DFT results

Formula; Space group; Functional; Phonon-limited resistivity at 300 K along the best direction in r2SCAN, with any correction for spin-orbit coupling [μΩ cm]
CaMg8Al4; I4/mmm; DFT (r2SCAN); 9.62